At the r²SCAN+rVV10 level, the band of the Ge-O stretch of O bonded to Ge and Mo (mixed with the Mo-O stretch of O bonded to Ge and Mo; one mode per cell) at the reacting site after the step O-H* + MoO2Cl2 → O-MoO2Cl* + HCl on 2×1-reconstructed (100) face of germanium with each row consisting of identically oriented OH–Ge–Ge–H dimers (1.3 nm² cell) (remark: the product may have lower forms) shows a harmonic vibrational wavenumber ν̃ of 461 cm⁻¹ and a harmonic wavenumber after deuteration (H → D) of 461 cm⁻¹. At the r²SCAN level, a vacancy of As next to interstitial H in CuAu-I ordered InGaAs2 [P-4m2] (In and Ga in alternate (001) planes (the real alloy is mostly random), charge +2, C2v symmetry, local vibrational mode: the highest of 3, an asymmetric In-H-In stretch) (remark: the structure may be metastable in r2SCAN; rough, as the stretch pulls hard on its neighbours) shows an ω_harm of 947 cm⁻¹, a harmonic wavenumber for a supercell of 64 lattice sites with single-k-point sampling of 936 cm⁻¹ and a harmonic vibrational frequency of the deuterated defect (H → D) of 671 cm⁻¹. According to r²SCAN+rVV10, the band of the Si-O stretch of O bonded to Si and two Zr (mixed with the skeletal bend at Si bonded to three C and O; one mode per cell) at the reacting site after the step SiMe3(NMe2) → SiMe3* + NMe2* on bare m-ZrO2(-111) (1.3 nm² cell) (remark: such values missed their lab check in r2SCAN+rVV10; the product may have lower forms) has a harmonic vibrational wavenumber ν̃ of 899 cm⁻¹ and a harmonic wavenumber after deuteration (H → D) of 882 cm⁻¹. At the r²SCAN+rVV10 level, the band of the rock of CH3 bonded to C (mixed with the antisymmetric Hf-O stretch of O bonded to C and Hf; the 4th highest in wavenumber of 5 such; one mode per cell) at the reacting site after the step O-H* + Hf(OiPr)4 → O-Hf(OiPr)3* + iPrOH on α-cristobalite SiO2(101) with 4.9 single silanols per nm² (1.6 nm² cell) (remark: such values missed their lab check in r2SCAN+rVV10; the product may have lower forms) shows a harmonic vibrational wavenumber ν̃ of 543 cm⁻¹ and a harmonic wavenumber after deuteration (H → D) of 477 cm⁻¹. At the HSE06 at r²SCAN's lattice level, the Al(La)-Ge(La) associate in hexagonal lanthana [P-3m1, #164] (charge -1, C1 but nearly Cs symmetry, local vibrational mode: the 3rd highest of 4, mainly a stretch of O-Al) (remark: its lab check passed, but had no case like this) shows an ω_harm of 655 cm⁻¹. According to r²SCAN, N on As's site next to O on As's site in zinc-blende GaAs [F-43m] (charge +1, Cs symmetry, local vibrational mode: the 5th highest of 6) has an ω_harm of 400 cm⁻¹ and a harmonic LVM frequency with the defect's ¹⁶O replaced by ¹⁸O of 379 cm⁻¹. At the PBEsol level, the band of the Al-C stretch of CH3 bonded to Al and Mo (mixed with the Mo-C stretch of CH3 bonded to Al and Mo; one mode per cell) at the reacting site after the step AlHMe2 → AlMe2* + H* on bare molybdenum (110) substrate (1.1 nm² cell) (remark: such values missed their lab check in r2SCAN+rVV10; the product may have lower forms) shows a harmonic vibrational wavenumber ν̃ of 459 cm⁻¹. At the rev-vdW-DF2 level, the band of the bend of CH bonded to two C and Co (mixed with the C-C stretch of CH bonded to two C and Co; the 3rd highest in wavenumber of 6 such; 2 modes per cell) at the reacting site after the step CoCp(CO)2 → Co(C5H5)(CO)* + CO* on bare ruthenium (0001) substrate (1.0 nm² cell) (remark: such values missed their lab check in r2SCAN+rVV10; the product may have lower forms) shows a harmonic freq. (intensity-weighted avg.) of 1039 cm⁻¹. At the RPBE at r²SCAN's lattice level, B on Ga's site next to interstitial N in wurtzite GaN [P63mc] (charge 0, Cs symmetry, local vibrational mode: the 2nd highest of 10, shared by the defect's N and B) shows an ω_harm of 948 cm⁻¹. At the r²SCAN+rVV10 level, a gain peak (mostly the O-H stretch of OH bonded to two Hf) in the infrared difference spectrum (after less before, reacting groups only, field normal to the surface, 20 cm-1 line width) of the step O-H* + O-HfCl3* → (O)2HfCl2* + HCl (earlier: HfCl4 binds at O-H and loses Cl as HCl; one surface proton had also moved) on hydroxylated m-HfO2(001) surface at a bridging OH coverage of 7.6 nm⁻² (1.1 nm² cell) (remark: such values missed their lab check in r2SCAN+rVV10; the product may have lower forms) shows a harmonic vibrational wavenumber ν̃ of 3805 cm⁻¹. According to PBEsol, the band of the Ge-H stretch of GeH bonded to three Si (one mode per cell) at the reacting site before the step Cl* + H* → HCl(g) (at two top atoms that face each other across a trough (Ge-Cl and Ge-H)) on H-terminated Si(110) (apart from the reaction site) (1.3 nm² cell) has a harmonic vibrational wavenumber ν̃ of 2031 cm⁻¹. At the r²SCAN level, the V(S)-H(i) associate in zincblende zinc sulphide (charge -1, C2v symmetry, local vibrational mode: the highest of 3, an asymmetric Zn-H-Zn stretch) (remark: the cell may be too small; rough, as the stretch pulls hard on its neighbours) shows an ω_harm of 1513 cm⁻¹, a harmonic wavenumber for a supercell of 64 lattice sites with single-k-point sampling of 1544 cm⁻¹ and a harmonic vibrational frequency of the deuterated defect (H → D) of 1074 cm⁻¹. According to r²SCAN+rVV10, the band of the symmetric Si-Cl stretch of Cl bonded to Si (mixed with the skeletal bend at Si bonded to two Cl, O and Si; the 3rd highest in wavenumber of 3 such; one mode per cell) at the reacting site before the step O-H* + O-Si(SiCl3)Cl2* → (O)2Si(SiCl3)Cl* + HCl (earlier: Si2Cl6 binds at O-H and loses Cl as HCl; SiCl3 = trichlorosilyl) on amorphous InGaZnO4 slab bearing 6.9 OH per square nanometer of surface (1.2 nm² cell) (remark: such values missed their lab check in r2SCAN+rVV10; one small patch, and a learned potential made the glass) has a harmonic vibrational wavenumber ν̃ of 368 cm⁻¹ and a harmonic wavenumber after deuteration (H → D) of 366 cm⁻¹. According to r²SCAN+rVV10, the band of the C-H stretch of CH3 bonded to N (the highest in wavenumber of 3 such; one mode per cell) at the reacting site after the step O-H* + Hf(NMe2)4 → O-Hf(NMe2)3* + HNMe2 on AlN(10-10), with one OH on each top Al and one H on each top N (0.9 nm² cell) (remark: noisy force constants; the product may have lower forms) has a harmonic vibrational wavenumber ν̃ of 3069 cm⁻¹, a Morse-corrected vibrational frequency of 2940 cm⁻¹ and a harmonic wavenumber after deuteration (H → D) of 2267 cm⁻¹. At the r²SCAN level, the Si(In)-V(O) associate in c-indium(III) oxide (charge +3, C1 symmetry, local vibrational mode: the 4th highest of 4, mainly a stretch of O-Si) (remark: its lab check passed, but had no case like this) shows an ω_harm of 738 cm⁻¹, a harmonic frequency with the defect's ²⁸Si replaced by ³⁰Si of 731 cm⁻¹ and a harmonic LVM frequency with one ¹⁶O located 1.69 Å from the defect Si replaced by ¹⁸O of 718 cm⁻¹. At the r²SCAN+rVV10 level, the band of the antisymmetric deformation of CH3 bonded to C (4 modes per cell) at the reacting site after the step Ru(dmbd)(CO)3 → Ru(dmbd)(CO)2* + CO (dmbd = 2,3-dimethylbutadiene) on β-Si3N4(0001) with 6.0 NH2 and 6.0 NH per nm² (1.5 nm² cell) (remark: such values missed their lab check in r2SCAN+rVV10; the product may have lower forms) shows a harmonic freq. (intensity-weighted avg.) of 1471 cm⁻¹ and a harmonic wavenumber after deuteration (H → D) of 1059 cm⁻¹.